Computed values

A mercury substitutional on magnesium in magnesia (MgO) (charge +1, spin 1/2, about D4h symmetry, nucleus: O with 5 Mg at 1.99 to 2.12 Å and 1 Hg at 2.29 Å, 2.29 Å from the atom with the most spin, mean of 2 alike) was studied in r2SCAN on HSE06 geometries, where its quadrupole coupling eQVzz/h of ¹⁷O equals -1.06 MHz and its net spin on the atom (in its Voronoi cell) equals -0.015 electrons. Within r2SCAN on HSE06 geometries, a tungsten substitutional on germanium in rutile germanium oxide (charge +1, spin 1/2, about D2h symmetry, nucleus: O with 3 Ge at 1.87 to 1.91 Å, 4.42 Å from the atom with the most spin, mean of 8 alike) is found to have a quadrupole coupling eQVzz/h of ¹⁷O of 7.85 MHz and a net spin on the atom (in its Voronoi cell) of 0.002 electrons. Within hybrid DFT (HSE06), a complex of interstitial copper and a zinc substitutional on aluminum in corundum (aluminium oxide) (charge +1, spin 1/2, about C1 symmetry, nucleus: O with 3 Al at 1.85 to 2.03 Å, 1 Cu at 1.96 Å and 1 Zn at 2.13 Å, 1.96 Å from the atom with the most spin) (remark: the sign means little, as η is near 1) is found to have a quadrupole coupling eQVzz/h of ¹⁷O of -1.75 MHz and a field-gradient asymmetry η of 0.97. A complex of a niobium substitutional on zirconium and a lanthanum substitutional on zirconium in monoclinic zirconium oxide (#14) (charge -1, spin 1/2, about C1 symmetry, nucleus: O with 1 Nb at 2.15 Å and 3 Zr at 2.16 to 2.27 Å, 2.15 Å from the atom with the most spin) was studied in r2SCAN on HSE06 geometries, where its quadrupole coupling eQVzz/h of ¹⁷O equals -0.96 MHz and its net spin on the atom (in its Voronoi cell) equals 0.026 electrons. Within r2SCAN on HSE06 geometries, a complex of interstitial lithium and a silicon substitutional on hafnium in monoclinic hafnium dioxide (charge 0, spin 1/2, about C1 symmetry, nucleus: O with 1 Si at 1.64 Å and 2 Hf at 2.10 to 2.19 Å, 1.64 Å from the atom with the most spin) (remark: this charge is never the stable one) is found to have a quadrupole coupling eQVzz/h of ¹⁷O of -2.91 MHz and a net spin on the atom (in its Voronoi cell) of 0.052 electrons. Within PBEsol on HSE06 geometries, a complex of a zirconium vacancy and a fluorine substitutional on oxygen in zirconium orthosilicate (ZrSiO4) (#141) (charge 0, spin 1/2, about C1 symmetry, nucleus: O with 1 Si at 1.61 Å and 2 Zr at 2.14 to 2.28 Å, 2.71 Å from the atom with the most spin) (remark: this charge is never the stable one; the sign means little, as η is near 1) is found to have a quadrupole coupling eQVzz/h of ¹⁷O of -2.04 MHz. A complex of a tantalum substitutional on hafnium and a gallium substitutional on hafnium in ordered Hf0.5Zr0.5O2 (#7) (polar orthorhombic phase, Hf and Zr in alternate (001) planes, charge +1, spin 1/2, about C1 symmetry, nucleus: O with 1 Ga at 2.02 Å, 1 Zr at 2.35 Å and 1 Hf at 2.37 Å, with the most spin) was studied in r2SCAN on HSE06 geometries (remark: a lower, rearranged state exists), where its quadrupole coupling eQVzz/h of ¹⁷O equals -11.1 MHz and its net spin on the atom (in its Voronoi cell) equals 0.718 electrons. Bi on La's site in hexagonal La2O3 (P-3m1) (charge +1, spin 1/2, about C3v symmetry, nucleus: O with 1 Bi at 2.14 Å and 3 La at 2.42 to 2.43 Å, 2.75 Å from the atom with the most spin) was studied in r2SCAN on HSE06 geometries (remark: this charge is never the stable one), where its quadrupole coupling eQVzz/h of ¹⁷O equals -3.73 MHz and its net spin on the atom (in its Voronoi cell) equals 0.002 electrons. Within DD-PBE0 on HSE06 geometries, a titanium substitutional on hafnium in zircon-type hafnium orthosilicate (charge -1, spin 1/2, about D2d symmetry, nucleus: O with 1 Si at 1.62 Å and 2 Hf at 2.12 to 2.25 Å, 4.05 Å from the atom with the most spin, mean of 8 alike) (remark: the sign means little, as η is near 1) is found to have a quadrupole coupling eQVzz/h of ¹⁷O of -2.85 MHz. Within r2SCAN on HSE06 geometries, an iridium substitutional on tin in cassiterite (stannic oxide) (charge +1, spin 1, about D2h symmetry, nucleus: O with 1 Ir at 1.97 Å and 2 Sn at 2.09 to 2.12 Å, 1.97 Å from the atom with the most spin, mean of 4 alike) is found to have a quadrupole coupling eQVzz/h of ¹⁷O of 5.49 MHz and a net spin on the atom (in its Voronoi cell) of 0.115 electrons. Re on Ti's site in tetragonal SrTiO3 (I4/mcm) (charge +2, spin 1/2, about C1 symmetry, nucleus: O with 1 Re at 1.85 Å, 1 Ti at 2.16 Å and 2 Sr at 2.71 to 2.75 Å, 1.85 Å from the atom with the most spin) was studied in r2SCAN on HSE06 geometries (remark: some of the distortion may be the host's own), where its quadrupole coupling eQVzz/h of ¹⁷O equals -0.82 MHz and its net spin on the atom (in its Voronoi cell) equals -0.015 electrons.